DFT results

At the ωB97M-V//r2SCAN+rVV10 level, the reaction Hf(C2H5)2* + F* + C2H6(g) → Hf(C2H5)3* + HF(g) at a top Hf atom (originally bonded to 5 F and 1 O) on amorphous HfO2 with 6.7 F/nm² (cell area 1.19 nm²) (remark: not checked against measurements; a state may be metastable; one patch of a glass that a learned potential made; the surface is metastable, as it has a lower form) shows a ligand uptake energy (negative = exothermic) of 2.77 eV.
At the r2SCAN+rVV10 level, the reaction InCl3* + PEt3(g) → InCl3(PEt3)* at a top In atom (originally bonded to 5 O) on bare bixbyite In2O3(111) (1.78 nm² cell) (remark: not checked against measurements; a state may be metastable; the last uptake includes an O atom's return to its site) shows a ligand uptake energy (negative = exothermic) of -1.37 eV.
According to RPBE//r2SCAN+rVV10, the reaction Al* + F* + H(Me2amd)(g) → Al(Me2amd)* + HF(g) (Me2amd = N,N'-dimethylacetamidinate) at a top Al atom (originally bonded to 5 F) on amorphous AlF3 model (cell area 1.39 nm²) (remark: not checked against measurements; one site of one small amorphous model) has a ligand uptake energy (negative = exothermic) of 0.42 eV.
At the RPBE//r2SCAN+rVV10 level, the reaction Al* + F* + Hacac(g) → Al(acac)* + HF(g) at a top Al atom (originally bonded to 3 F and 3 O) on fluorinated α-Al2O3(0001) with 10.2 F/nm² (rebuilt surface geometry, in-plane cell area 1.37 nm²) (remark: not checked against measurements; the starting site has a lower form; the surface has many rebuilt forms, and lower ones may exist) shows a ligand uptake energy (negative = exothermic) of -0.59 eV.